crystal; space group; system; theory; result; experiment
NiPd2; P-3m1; (0001) surface; r2SCAN; specific surface energy 1.25 J/m^2; -
triclinic ZnB4Sb3; P1; -; r²SCAN+rVV10; V/N 18.9 A^3/atom; -
CuS2; Pa-3; -; the RPA on formation and cohesion (on r²SCAN's orbitals); "RPA formation energy -0.17 eV/atom; cohesive energy in the random-phase approximation 3.07 eV/atom"; -
orthorhombic La2NiSi; Amm2; -; r2SCAN; "mass density 6.26 g/cm^3; decomposition energy (negative if stable) 33 meV per atom; E_coh per atom 4.86 eV/atom; DOS at E_F 0.66 per eV per atom"; -
(310)-oriented monoclinic Hg3Cd4Te6I2 surface; Cm; -; r2SCAN; specific surface energy 0.16 J/m^2; -
Sr9Sm6Al6Tc4O35; Immm; -; r2SCAN; heat of formation -3.10 eV/atom; -
rhombohedral Ca4VO5; R-3m; -; r2SCAN; "mass density 3.77 g/cm^3; decomposition energy (negative if stable) 33 meV per atom; E_coh per atom 5.72 eV/atom"; -
TiGe; Pnma; no spin; r2SCAN; V/N 15.9 A^3/atom; -
Z phase (CrNbN); -; -; PBEsol; bulk modulus 307 GPa; -
tetragonal AlPO4; I-4; -; the RPA on two polymorphs; "random phase approximation correction to the energy above the starting structure 0.0 meV per atom; RPA relative energy (starting structure as zero) 0.0 meV per atom"; -
orthorhombic Cu2HfRuS5; Pmn21; -; r²SCAN+rVV10; V/N 16.8 A^3/atom; -
Cu3MnGa2Se6; Fdd2; -; r2SCAN; heat of formation -0.57 eV/atom; -
tetragonal FeAl3N4; P-42m; -; r2SCAN; "G 108 GPa; elastic modulus 276 GPa"; -
triclinic Mn2IrAl; P1; -; r2SCAN; "largest atomic magnetic moment 3.87 μB; saturation magnetization 0.00 T; magnitude of the spin polarisation of the Fermi-level density of states 0.00 %; ferromagnetic stabilization energy relative to the lowest competing magnetic order -147 meV per magnetic atom"; -
(11-26)-oriented rhombohedral TeO3 surface; R-3c; -; r²SCAN+rVV10; specific surface energy 1.57 J/m^2; -
monoclinic Cu2FeF6; P21/c; -; r²SCAN+U; calculated minimum direct energy gap 0.51 eV; -
Ca3TeSe2; Fddd; -; r2SCAN; heat of formation -2.17 eV/atom; -
Mo2TcO8; C2/m; -; r²SCAN+U; V/N 14.4 A^3/atom; -
monoclinic In2Se3; Cc; -; r²SCAN+rVV10; heat of formation -0.67 eV/atom; In2Se3 (phase not stated): formation enthalpy -82 kcal/mol, or -0.711 eV/atom (298 K)
triclinic ZrMoO5; P-1; -; PET-MAD, harmonic, on a structure that the potential relaxed and DFT didn't; "minimum optical mode frequency at Γ from a machine-learning force field (MLFF, imaginary modes negative) 25 1/cm; ML-potential frequency of the top Gamma-point phonon excluding the LO shift 981 1/cm; lowest phonon frequency at cell-doubling wavevectors from a machine-learning potential (negative if imaginary) 13 1/cm; wavenumber of the largest imaginary mode from a machine-learned force field (written as negative, 0 if absent) 0 1/cm; upper limit of the phonon spectrum predicted by an ML potential 990 1/cm; first moment of the normalised phonon DOS from a machine-learned potential 379 1/cm"; -
Al4As2Se3; Cc; -; r²SCAN+rVV10; heat of formation -0.82 eV/atom; -
BaSrCu2S3; Pnma; -; the learned potential PET-MAD, at its own relaxed structure and not DFT's; "mean atomic volume of the MLFF-optimized structure 22.77 A^3/atom; formation energy ΔE_f with structures relaxed and evaluated by a machine-learned interatomic potential -1.422 eV/atom; formation energy with respect to competing phases, with relaxations and energies from the same ML interatomic potential 101 meV per atom"; -
Rh3PtZn3Ge; R3m; -; r2SCAN; net spin moment 0.00 μB/atom; -
thortveitite-type Sc2Ge2O7; -; -; r2SCAN; "mass density 4.20 g/cm^3; E_coh per atom 6.01 eV/atom"; -